{"compound": "rutile germanium oxide", "space_group": "P42/mnm", "system": "substitutional Rh on the Ge site, charge 0, spin 1/2, about D2h symmetry, nucleus: O with 3 Ge at 1.88 to 1.91 Å, 3.93 Å from the atom with the most spin, mean of 8 alike", "method": "r2SCAN on HSE06 geometries", "¹⁷O quadrupolar coupling constant C_Q [MHz]": 7.81, "net spin within the atom's Voronoi cell [electrons]": 0.003}
{"compound": "rutile titanium(IV) oxide", "system": "substitutional Ir on the Ti site, charge +3, spin 1, about D2h symmetry, nucleus: O with 3 Ti at 1.93 to 2.01 Å, 3.5 Å from the atom with the most spin, mean of 4 alike", "method": "PBEsol on HSE06 geometries", "remark": "the ground state is unsure; the sign means little, as η is near 1", "¹⁷O quadrupolar coupling constant C_Q [MHz]": -1.02}
{"compound": "polar orthorhombic hafnium dioxide", "space_group": "Pca21", "system": "Y–Ta defect pair (Y_Hf–Ta_Hf), charge -1, spin 1/2, about C1 symmetry, nucleus: O with 3 Hf at 2.13 to 2.25 Å and 1 Ta at 2.14 Å, 2.14 Å from the atom with the most spin", "method": "r2SCAN on HSE06 geometries", "remark": "the electron may be partly the host's own; the sign means little, as η is near 1", "¹⁷O quadrupolar coupling constant C_Q [MHz]": 1.03}
{"compound": "alpha-Al2O3", "space_group": "R-3c", "system": "Ta on Al's site, charge -1, spin 3/2, about C3 symmetry, nucleus: O with 4 Al at 1.85 to 2.00 Å, 3.23 Å from the atom with the most spin, mean of 3 alike", "method": "r2SCAN on HSE06 geometries", "¹⁷O quadrupolar coupling constant C_Q [MHz]": 2.17, "net spin within the atom's Voronoi cell [electrons]": 0.016}
{"compound": "c-indium sesquioxide", "system": "substitutional Ag on the In site, charge -1, spin 1/2, on the In site with 6 O at a mean 2.19 Å, about C2 symmetry, nucleus: O with 1 Ag at 2.12 Å and 3 In at 2.15 to 2.20 Å, 2.12 Å from the atom with the most spin, mean of 2 alike", "method": "HSE06", "remark": "the sign means little, as η is near 1", "¹⁷O quadrupolar coupling constant C_Q [MHz]": -1.94, "electric field gradient asymmetry parameter": 0.94}
{"compound": "monoclinic zirconium oxide", "space_group": "P21/c", "system": "Ta–Mg defect pair (Ta_Zr–Mg_Zr), charge -2, spin 1/2, about C1 symmetry, nucleus: O with 3 Zr at 2.13 to 2.27 Å and 1 Ta at 2.19 Å, 2.19 Å from the atom with the most spin", "method": "r2SCAN on HSE06 geometries", "¹⁷O quadrupolar coupling constant C_Q [MHz]": -1.15, "net spin within the atom's Voronoi cell [electrons]": 0.038}
{"compound": "B1 magnesium monoxide", "system": "Li–B defect pair (Li_Mg–B_Mg), charge +1, spin 1/2, about Cs symmetry, nucleus: O with 6 Mg at 2.09 to 2.13 Å, 2.94 Å from the atom with the most spin, mean of 2 alike", "method": "r2SCAN on HSE06 geometries", "remark": "HSE06, which gave the structure, may spread the hole too far", "¹⁷O quadrupolar coupling constant C_Q [MHz]": -0.76, "net spin within the atom's Voronoi cell [electrons]": 0.039}
{"compound": "bixbyite yttrium(III) oxide", "system": "substitutional Fe on the Y site, charge -2, spin 3/2, on the Y site with 6 O at a mean 2.28 Å, about C1 symmetry, nucleus: O with 4 Y at 2.22 to 2.29 Å, 3.72 Å from the atom with the most spin", "method": "r2SCAN on HSE06 geometries", "remark": "the sign means little, as η is near 1", "¹⁷O quadrupolar coupling constant C_Q [MHz]": 0.96}
{"compound": "tetragonal SrTiO3", "space_group": "I4/mcm", "system": "Tc on Ti's site, charge -1, spin 1, about C2h symmetry, nucleus: O with 1 Ti at 1.86 Å, 1 Tc at 2.02 Å and 4 Sr at 2.75 to 2.80 Å, 2.02 Å from the atom with the most spin, mean of 2 alike", "method": "r2SCAN on HSE06 geometries", "remark": "some of the distortion may be the host's own", "¹⁷O quadrupolar coupling constant C_Q [MHz]": -2.06, "net spin within the atom's Voronoi cell [electrons]": 0.056}
{"compound": "HfZrO4", "space_group": "Pc", "system": "C on O's site next to La on Zr's site, polar orthorhombic phase, Hf and Zr in alternate (001) planes, charge 0, spin 1/2, on the O site with 1 Hf and 2 Zr at a mean 2.11 Å, about C1 symmetry, nucleus: O with 1 C at 1.44 Å, 2 Hf at 2.28 to 2.37 Å and 2 Zr at 2.37 to 2.38 Å, 1.44 Å from the atom with the most spin", "method": "r2SCAN on HSE06 geometries", "¹⁷O quadrupolar coupling constant C_Q [MHz]": -6.96, "net spin within the atom's Voronoi cell [electrons]": 0.093}
{"compound": "zircon-type hafnium(IV) silicate", "system": "vacancy–B defect pair (V_O–B_Si), charge 0, spin 1/2, about Cs symmetry, nucleus: O with 1 B at 1.39 Å and 2 Hf at 2.25 Å, 4.42 Å from the atom with the most spin", "method": "r2SCAN on HSE06 geometries", "¹⁷O quadrupolar coupling constant C_Q [MHz]": 5.12, "net spin within the atom's Voronoi cell [electrons]": 0.041}
{"compound": "zirconium(IV) silicate", "space_group": "I41/amd", "system": "La–F defect pair (La_Zr–F_O), charge -1, spin 1/2, about Cs symmetry, nucleus: O with 1 Si at 1.62 Å and 2 Zr at 2.06 to 2.35 Å, 2.35 Å from the atom with the most spin", "method": "r2SCAN on HSE06 geometries", "remark": "this charge is never the stable one", "¹⁷O quadrupolar coupling constant C_Q [MHz]": -2.77, "net spin within the atom's Voronoi cell [electrons]": 0.011}
{"compound": "beta-gallia", "system": "substitutional Rh on the Ga site, charge +1, spin 1/2, on the Ga site with 6 O at a mean 2.00 Å, about Cs symmetry, nucleus: O with 3 Ga at 1.90 to 2.13 Å and 1 Rh at 1.98 Å, 1.98 Å from the atom with the most spin", "method": "PBEsol on HSE06 geometries", "remark": "the sign means little, as η is near 1", "¹⁷O quadrupolar coupling constant C_Q [MHz]": 3.35}
{"compound": "wurtzite ZnO", "space_group": "P63mc", "system": "Pd on Zn's site, charge +2, spin 1, about C3v symmetry, nucleus: O with 3 Zn at 2.00 to 2.01 Å and 1 Pd at 2.01 Å, 2.01 Å from the atom with the most spin", "method": "r2SCAN on HSE06 geometries", "¹⁷O quadrupolar coupling constant C_Q [MHz]": -4.70, "net spin within the atom's Voronoi cell [electrons]": -0.019}
{"compound": "α-quartz silicon(IV) oxide", "space_group": "P3221", "system": "substitutional Os on the Si site, charge +2, spin 1, about C2 symmetry, nucleus: O with 2 Si at 1.58 to 1.63 Å, 4.1 Å from the atom with the most spin, mean of 2 alike", "method": "r2SCAN on HSE06 geometries", "remark": "the ground state is unsure", "¹⁷O quadrupolar coupling constant C_Q [MHz]": -4.96, "net spin within the atom's Voronoi cell [electrons]": 0.005}
{"compound": "A-type lanthanum(III) oxide", "system": "Sr–Al defect pair (Sr_La–Al_La), charge 0, spin 1/2, about C1 symmetry, nucleus: O with 4 La at 2.38 to 2.47 Å, 2.91 Å from the atom with the most spin", "method": "r2SCAN on HSE06 geometries", "remark": "a lower, rearranged state exists", "¹⁷O quadrupolar coupling constant C_Q [MHz]": -1.01, "net spin within the atom's Voronoi cell [electrons]": 0.042}